Simulation summary

With r2SCAN+rVV10//rev-vdW-DF2, we obtain for BH adsorbed on Rh(100) (periodic surface cell of 1.16 square nanometres) a mean formation energy per adsorbate at 16.3 per nm², against BH₃(g) and H₂(g) of -2.11 eV, a mean formation energy per adsorbate at 21.5 per nm², against BH₃(g) and H₂(g) of -1.80 eV and a mean formation energy per adsorbate at 23.2 per nm², against BH₃(g) and H₂(g) of -1.68 eV.
With r2SCAN+rVV10//rev-vdW-DF2, we obtain for acetylacetonate adsorbates on iridium (100) (1.86 nm² cell, acac: acetylacetonate) (remark: not checked against measurements; a forced packing, past saturation) a mean energy of formation per adspecies at a surface density of 5.4 nm⁻², relative to CH₄(g), H₂O(g) and H₂(g) of 5.91 eV.
With optB88-vdW//rev-vdW-DF2, we obtain for CH₃CH(CH₂)CH₃/NiAl(100) adlayer system with Al termination (periodic surface cell of 1.0 square nanometres) (remark: not checked against measurements) a mean formation energy per adsorbate at 1.0 per nm², against CH₄(g) and H₂(g) of 1.40 eV, a mean formation energy per adsorbate at 2.0 per nm², against CH₄(g) and H₂(g) of 1.38 eV, a mean formation energy per adsorbate at 3.0 per nm², against CH₄(g) and H₂(g) of 1.35 eV, a mean formation energy per adsorbate at 4.0 per nm², against CH₄(g) and H₂(g) of 1.37 eV and a mean formation energy per adsorbate at 5.0 per nm², against CH₄(g) and H₂(g) of 1.72 eV.
With rev-vdW-DF2, we obtain for an adlayer of SiCl on Si/Ti-terminated Ti5Si3(0001) (1.44 nm² cell) (remark: not checked against measurements; at best metastable in rev-vdW-DF2; lies above a mixture of thinner and denser layers in rev-vdW-DF2) a mean energy of formation per adspecies at a surface density of 4.2 nm⁻², relative to SiH₄(g), HCl(g) and H₂(g) of -1.60 eV.
Calculations on CN adsorbed on Al/Ru-terminated RuAl(110) (periodic surface cell of 1.01 square nanometres) with RPBE//rev-vdW-DF2 (remark: not checked against measurements; at best metastable in rev-vdW-DF2; a forced packing, past saturation) yield a mean energy of formation per adspecies at a surface density of 13.8 nm⁻², relative to CH₄(g), NH₃(g) and H₂(g) of 4.01 eV.
With RPBE//rev-vdW-DF2, we obtain for an adlayer of Me-amd on Al/Cu-terminated η2-CuAl(001) (axes b < c < a) (1.23 nm² cell, Me-amd: N,N'-dimethylacetamidinate) (remark: not checked against measurements) a mean energy of formation per adspecies at a surface density of 0.8 nm⁻², relative to CH₄(g), NH₃(g) and H₂(g) of 3.91 eV, a mean energy of formation per adspecies at a surface density of 1.6 nm⁻², relative to CH₄(g), NH₃(g) and H₂(g) of 4.14 eV, a mean energy of formation per adspecies at a surface density of 2.4 nm⁻², relative to CH₄(g), NH₃(g) and H₂(g) of 4.31 eV, a mean energy of formation per adspecies at a surface density of 3.2 nm⁻², relative to CH₄(g), NH₃(g) and H₂(g) of 4.68 eV and a mean energy of formation per adspecies at a surface density of 4.1 nm⁻², relative to CH₄(g), NH₃(g) and H₂(g) of 5.45 eV.